K1 O4 Os1 Rb2 (I4/mmm) was studied in DFT (r2SCAN), where its mean Bader basin volume (Rb) equals 24.4 Å³, its mean Bader basin volume (K) equals 20.2 Å³, its mean Bader basin volume (Os) equals 20.7 Å³ and its mean Bader basin volume (O) equals 16.2 Å³. Pd3 Si1 Sr4 (Pmm2) was studied in DFT (r2SCAN), where its mean Bader basin volume (Sr) equals 21.9 Å³, its mean Bader basin volume (Pd) equals 35.3 Å³ and its mean Bader basin volume (Si) equals 32.9 Å³.